DFT results

Formula & Space group & Theory & Elastic shear modulus [GPa] & Tensile modulus [GPa] \\
\hline
Cu3CsO2 & P-3m1, trigonal & DFT (r2SCAN) & 10 & 26 \\
Au2PtBa2 & Cmcm, orthorhombic & DFT (r2SCAN) & 18 & 47 \\
VP2O7 & I212121, orthorhombic & DFT (r2SCAN) & 40 & 94 \\
rock-salt MgSe & Fm-3m & r2SCAN+rVV10 & 48 & 116 \\
Ga7MnZnAg7O8S8 & P1, triclinic & DFT (r2SCAN) & 20 & 55 \\
Cd4Cs5As2Te2I3 & Pmmm, orthorhombic & r2SCAN+rVV10 & 12 & 29 \\
Th3CO4 & R-3m & DFT (r2SCAN) & 87 & 226 \\
Pt14PTe13 & R3, rhombohedral & DFT (r2SCAN) & 22 & 57 \\
Al3Ru2Ni & P-3m1, trigonal & DFT (r2SCAN) & 124 & 311 \\
PtBa3O4 & I4/mmm, tetragonal & DFT (r2SCAN) & 33 & 89 \\
NiMnP & Pnma, orthorhombic & DFT (r2SCAN) & 76 & 193 \\
InAlN2 & Pna21 & DFT (r2SCAN) & 90 & 230 \\
Al16In15MoSb32 & P-42m, tetragonal & r2SCAN+rVV10 & 23 & 60 \\
Mg3MnCo4Ni & Imma & DFT (r2SCAN) & 54 & 140 \\
Ga3O4F & Pnnm, orthorhombic & DFT (r2SCAN) & 47 & 124 \\
Zr2SiPSe2 & P-4m2, tetragonal & DFT (r2SCAN) & 35 & 84 \\